Formula & Case & Theory & Remark & E_seg (best site, relative to the matching site in bulk Al3Sc, negative if bound) [eV] \\
\hline
Si substituting for Al at the Σ3 (112)[1-10] symmetric tilt grain boundary in L12 Al3Sc & 0.61 solute atoms per nm² & r²SCAN & not checked against measurements & -0.65 \\